First-principles data

Task: estimate the r2SCAN+rVV10 result for Rb4KTl3Cl8 in R-3m, rhombohedral.
Answer: atomic volume 33.4 A^3/atom